{"formula": "RuAl", "sg": "Pm3̄m", "case": "Ni substitutional on Al (NiAl), rich limits set by the pure elements or spontaneous vacancies, ignoring other compounds", "xc": "optB86b-vdW on r²SCAN geometries", "remark": "not checked against measurements", "E_sol(Ni), Ru-rich, μ_Ni = E_bulk(Ni) [eV]": 0.56, "E_sol(Ni), Al-rich, μ_Ni = E_bulk(Ni) [eV]": 1.81}
{"formula": "SiO₂ (amorphous)", "case": "one N2 molecule, at one cell's lowest site, centred 3.1 Å from the nearest atom of the undisturbed glass, closest contact N to O 3.07 Å", "xc": "r²SCAN on r²SCAN+rVV10 geometries", "remark": "not checked against measurements; a learned potential made the glass", "incorporation energy relative to the isolated gas species (negative if bound) [eV]": -0.05}
{"formula": "an extra Li atom in amorphous Si4O5N2", "case": "charge +1, Fermi level at mid-gap, mean over cells' lowest sites", "xc": "DD-PBE0 on r²SCAN geometries", "remark": "not checked against measurements; a learned potential made the glass", "E_sol vs. isolated Li atom [eV]": -3.15}
{"formula": "amorphous La2O3", "case": "one H2O molecule, at one cell's lowest site, centred 2.45 Å from the nearest atom of the undisturbed glass, closest contact H to O 1.51 Å", "xc": "r²SCAN+rVV10", "remark": "not checked against measurements; a learned potential made the glass; bonds of the glass change; for the intact gas, which may also react with the glass; the energy may include a settling of the glass", "incorporation energy relative to the isolated gas species (negative if bound) [eV]": -0.95, "zero-point correction to the dissolution energy [eV]": 0.09}
{"formula": "TaC", "sg": "Fm3̄m", "case": "Ni substitutional on Ta (NiTa)", "xc": "PBEsol on r²SCAN geometries", "remark": "not checked against measurements", "defect formation energy of dissolved Ni, chemical potentials fixed by bulk Ni and bulk Ta [eV]": 3.81}
{"formula": "Ta₂N", "sg": "P3̄1m", "case": "O bound to the N vacancy, the lowest of the inequivalent N sites, O next to 6 Ta, including the vacancy's formation, O taken from O2 gas, removed N referred to the pure element", "xc": "RPBE on rescaled r²SCAN geometries", "remark": "not checked against measurements", "energy of solution ΔE_sol (ZPE not included) [eV]": -0.25, "zero-point-corrected dissolution energy (zero-point term from r²SCAN) [eV]": -0.21}
{"formula": "an extra Pb atom in amorphous InGaZnO4", "case": "charge +3, Fermi level at mid-gap, mean over cells' lowest sites", "xc": "DD-PBE0 on r²SCAN geometries", "remark": "not checked against measurements; a learned potential made the glass", "E_sol vs. isolated Pb atom [eV]": -4.07}
{"formula": "phosphosilicate glass with one P to eight Si (modelled as Si32P4O74)", "case": "one H2 molecule, at one cell's lowest site, centred 2.97 Å from the nearest atom of the undisturbed glass, closest contact H to O 2.61 Å", "xc": "r²SCAN on r²SCAN+rVV10 geometries", "remark": "not checked against measurements; the glass is a bond-switching model", "incorporation energy relative to the isolated gas species (negative if bound) [eV]": -0.04}
{"formula": "CuAl₂", "sg": "I4/mcm", "case": "Co substitutional on Al (CoAl)", "xc": "optB86b-vdW on r²SCAN geometries", "remark": "not checked against measurements", "defect formation energy of dissolved Co, chemical potentials fixed by bulk Co and bulk Al [eV]": 0.78}
{"formula": "an extra Mn atom in amorphous SiO2", "case": "charge +3, Fermi level at mid-gap, mean over cells' lowest sites", "xc": "r²SCAN+rVV10 on r²SCAN geometries", "remark": "not checked against measurements; a learned potential made the glass", "incorporation energy with respect to bulk Mn [eV]": 6.38, "E_sol vs. isolated Mn atom [eV]": 2.92}
{"formula": "Ti₂CN", "sg": "I4₁/amd", "case": "Co substitutional on C (CoC), an ordered alloy", "xc": "PBEsol on r²SCAN geometries", "remark": "not checked against measurements", "defect formation energy of dissolved Co, carbon chemical potential from diamond, Co from its bulk [eV]": 3.92}
{"formula": "amorphous SiCN:H dielectric whose H atomic fraction is 39% (represented by Si₃₆N₂₂C₂₈H₅₄)", "case": "one NH3 molecule, at one cell's lowest site, centred 2.35 Å from the nearest atom of the undisturbed glass, closest contact N to H 2.24 Å", "xc": "r²SCAN on r²SCAN+rVV10 geometries", "remark": "not checked against measurements; the glass is a bond-switching model", "incorporation energy relative to the isolated gas species (negative if bound) [eV]": -0.26}
{"formula": "amorphous GeSe₂ with one added Mo atom", "case": "charge 0, mean over cells' lowest sites", "xc": "r²SCAN", "remark": "not checked against measurements; a learned potential made the glass; the guest binds to a flaw of the glass in some cells; the glass settled further in some cells", "incorporation energy with respect to bulk Mo [eV]": -0.15, "E_sol vs. isolated Mo atom [eV]": -5.77}
{"formula": "NiAl", "sg": "Pm3̄m", "case": "Ge substitutional on Ni (GeNi)", "xc": "RPBE on r²SCAN geometries", "remark": "not checked against measurements", "defect formation energy of dissolved Ge, chemical potentials fixed by bulk Ge and bulk Ni [eV]": 2.31}
{"formula": "CoAl", "sg": "Pm3̄m", "case": "O bound to the Co vacancy, O next to 1 Co and 4 Al, including the vacancy's formation, O taken from O2 gas, removed Co referred to the pure element", "xc": "RPBE on rescaled r²SCAN geometries", "remark": "not checked against measurements; run without spin, though r2SCAN would give the crystal moments", "energy of solution ΔE_sol (ZPE not included) [eV]": -0.54, "zero-point-corrected dissolution energy (zero-point term from r²SCAN) [eV]": -0.51}
{"formula": "an extra Mg atom in amorphous GeO2", "case": "charge +2, Fermi level at mid-gap, mean over cells' lowest sites", "xc": "HSE06 on r²SCAN geometries", "remark": "not checked against measurements; a learned potential made the glass", "E_sol vs. isolated Mg atom [eV]": -5.52}
{"formula": "amorphous sp²-BN", "case": "one Ar atom, at one cell's lowest site, centred 3.15 Å from the nearest atom of the undisturbed glass, closest contact Ar to B 3.16 Å", "xc": "r²SCAN+rVV10", "remark": "not checked against measurements; the glass is a bond-switching model", "incorporation energy relative to the isolated gas species (negative if bound) [eV]": -0.28, "zero-point correction to the dissolution energy [eV]": 0.01}
{"formula": "Re", "sg": "P6₃/mmc", "case": "H interstitial defect (Hᵢ), most stable site, H next to 6 Re, H taken from H2 gas", "xc": "r²SCAN+rVV10 on rescaled r²SCAN geometries", "energy of solution ΔE_sol (ZPE not included) [eV]": 0.08, "zero-point-corrected dissolution energy (zero-point term from r²SCAN) [eV]": 0.11}
{"formula": "TaN", "sg": "P6̄m2", "case": "C bound to the Ta vacancy, C next to 1 N, host N displaced off the lattice sites, including the vacancy's formation, C taken from CH4 with release of H2, removed Ta referred to the pure element", "xc": "PBEsol on rescaled r²SCAN geometries", "remark": "not checked against measurements", "energy of solution ΔE_sol (ZPE not included) [eV]": 7.91, "zero-point-corrected dissolution energy (zero-point term from r²SCAN) [eV]": 7.40}
{"formula": "hydrogen-free a-SiOC containing 9 at.% carbon (Si₄₂C₁₀O₆₄ cell)", "case": "one NH3 molecule, at one cell's lowest site, centred 2.31 Å from the nearest atom of the undisturbed glass, closest contact N to Si 2.00 Å", "xc": "r²SCAN on r²SCAN+rVV10 geometries", "remark": "not checked against measurements; the glass is a bond-switching model; for the intact gas, which may also react with the glass", "incorporation energy relative to the isolated gas species (negative if bound) [eV]": -0.86}
{"formula": "Cu", "sg": "Fm3̄m", "case": "B interstitial defect (Bᵢ), most stable site, B next to 6 Cu, B taken from B2H6 with release of H2", "xc": "PBEsol on rescaled r²SCAN geometries", "remark": "the same calculation in r2SCAN missed its lab check on heats of solution", "energy of solution ΔE_sol (ZPE not included) [eV]": 1.77, "zero-point-corrected dissolution energy (zero-point term from r²SCAN) [eV]": 1.44}
{"formula": "an extra Na atom in amorphous AlN", "case": "charge +1, Fermi level at mid-gap, mean over cells' lowest sites", "xc": "r²SCAN", "remark": "not checked against measurements; a learned potential made the glass; the glass settled further in some cells", "incorporation energy with respect to bulk Na [eV]": 0.18, "E_sol vs. isolated Na atom [eV]": -0.90}
{"formula": "TiAl₃", "sg": "I4/mmm", "case": "Pd substitutional on Al (PdAl), the lowest of the inequivalent sites, rich limits set by the pure elements or spontaneous vacancies, ignoring other compounds", "xc": "PBEsol on r²SCAN geometries", "remark": "not checked against measurements", "E_sol(Pd), Ti-rich, μ_Pd = E_bulk(Pd) [eV]": -0.79, "E_sol(Pd), Al-rich, μ_Pd = E_bulk(Pd) [eV]": -0.25}
{"formula": "amorphous W₃₆Si₁₄N₅₀ with one added Mo atom", "case": "relaxed from the largest voids, mean over sites", "xc": "PBEsol on r²SCAN geometries", "remark": "not checked against measurements; a learned potential made the glass; the glass settled further at some sites", "incorporation energy with respect to bulk Mo [eV]": 0.14}